{"compound": "TaPbS2", "space_group": "P63/mmc", "system": "neutral S vacancy, 32-atom cell", "method": "PBEsol", "remark": "doubtful", "density of states within about 0.4 eV of the Fermi level [states/eV per atom]": 0.343}
{"compound": "MoNbS4", "space_group": "Cm", "system": "substitutional Ta impurity at the Nb site (TaNb), with 25% tantalum", "method": "r²SCAN+D3(BJ)", "remark": "doubtful", "density of states within about 0.4 eV of the Fermi level [states/eV per atom]": 0.400}
{"compound": "Ni3Cu3Sn2", "space_group": "Pmm2", "system": "Ag substituting for Cu (site 2 of 2), 1 in 12", "method": "PBEsol", "density of states within about 0.4 eV of the Fermi level [states/eV per atom]": 0.527}
{"compound": "Al2RhRu", "space_group": "P4/mmm", "system": "neutral Ru vacancy (VRu), 32-atom host supercell", "method": "r²SCAN", "remark": "doubtful", "density of states within about 0.4 eV of the Fermi level [states/eV per atom]": 0.332}
{"compound": "beta-LiPb", "space_group": "Pm-3m", "method": "MS2", "density of states within about 0.4 eV of the Fermi level [states/eV per atom]": 0.336}
{"compound": "Nb3MoN4", "space_group": "Pmm2", "system": "neutral Mo vacancy, 32-atom cell", "method": "PBEsol", "density of states within about 0.4 eV of the Fermi level [states/eV per atom]": 0.222}
{"compound": "Si2CGe", "space_group": "R3m", "method": "SCAN", "density of states within about 0.4 eV of the Fermi level [states/eV per atom]": 0.136}
{"compound": "hexagonal MgB2", "system": "substitutional Ga impurity at the Mg site (GaMg), 1 in every 8 substituted", "method": "PBE", "density of states within about 0.4 eV of the Fermi level [states/eV per atom]": 0.215}
{"compound": "In12Te15Se", "space_group": "R3m", "method": "optB88-vdW", "density of states within about 0.4 eV of the Fermi level [states/eV per atom]": 0.266}
{"compound": "Mo2TaC3", "space_group": "P-6m2", "system": "substitutional S impurity at the C site (SC) (site 4 of 4), with 16.7% sulfur", "method": "r²SCAN", "density of states within about 0.4 eV of the Fermi level [states/eV per atom]": 0.186}
{"compound": "SrAl4", "space_group": "I4/mmm", "system": "neutral Sr vacancy, 25-atom cell", "method": "WC", "density of states within about 0.4 eV of the Fermi level [states/eV per atom]": 0.289}
{"compound": "AlB2", "space_group": "P6/mmm", "method": "r²SCAN", "density of states within about 0.4 eV of the Fermi level [states/eV per atom]": 0.121}
{"compound": "Hf6CN5", "space_group": "P-3m1", "method": "PBEsol", "density of states within about 0.4 eV of the Fermi level [states/eV per atom]": 0.260}
{"compound": "MnV3Ta2", "space_group": "R-3m", "method": "PBEsol", "density of states within about 0.4 eV of the Fermi level [states/eV per atom]": 0.606}
{"compound": "ordered In0.5Ga0.5Te", "space_group": "R-3m", "system": "substitutional Pb impurity at the In site (PbIn), 1 in every 7 substituted", "method": "r²SCAN", "density of states within about 0.4 eV of the Fermi level [states/eV per atom]": 0.369}
{"compound": "Al4Cu2CoIr", "space_group": "Cmm2", "system": "neutral Co vacancy (VCo), 32-atom host supercell", "method": "PBE", "density of states within about 0.4 eV of the Fermi level [states/eV per atom]": 0.188}